DFT results

formula & space group & theory & mixing energy relative to CaZn2WO6 and CaMg2WO6 in the R3 structure [meV atom⁻¹] \\
\hline
CaMgZnWO6 & R3 & WC & 10.85 \\